Simulation summary

crystal, symmetry, experiment, theory, result
Sr2Hf(CN2)4, Pmna, -, PBEsol, total magnetic moment per atom 0.0 μ_B/atom
BaThN2, P63/mmc, -, r2SCAN, D_calc 8.40 g cm⁻³; ΔE vs. competing phases -100 meV per atom; atomisation energy per atom 5.81 eV atom⁻¹
Tl2InBr2Cl, P-3m1, -, r²SCAN+rVV10, D_calc 6.75 g cm⁻³; ΔE vs. competing phases 30 meV per atom; atomisation energy per atom 2.89 eV atom⁻¹
Mg3Ga4Se9, P-3m1, -, r²SCAN+rVV10, atomic volume 24 A^3/atom
CsPaF6, R-3, -, r²SCAN+rVV10, orientation-averaged dn/dp 25.12 10⁻³ per GPa; maximum acousto-optical figure of merit n⁶p²/(ρv³) for longitudinal sound waves 24.84 10⁻¹⁵ s³/kg; largest Brillouin scattering figure of merit n⁷p²/ρv 147 10⁻⁹ m² s/kg
SrYTl2, Fm-3m, -, PBEsol, heat of formation -0.4 eV atom⁻¹
BaZnTh2N4, R-3m, -, r²SCAN+rVV10, computed band gap 0.0 eV
ferroelectric RbH2PO4, Fdd2, RbH2PO4 (I-42d): formation enthalpy -1569.7 kJ/mol (298 K), r2SCAN, heat of formation -2.0 eV atom⁻¹